PBEsol gives MgZnO2 (space group No. 12) (ε_biax = -1.5% in the (001) plane) a harmonic mean of the directional hole effective masses of 1.014 mₑ, a strain energy Es of 4.330 meV/atom and a mean in-plane normal stress in the tension-positive convention of -4.973 GPa.
PBE gives PbZrS3 (space group No. 62) (ε_biax = -1.2% in the (010) plane) a harmonic mean of the directional hole effective masses of 0.839 mₑ, a strain energy Es of 1.353 meV/atom and a mean in-plane normal stress in the tension-positive convention of -0.631 GPa.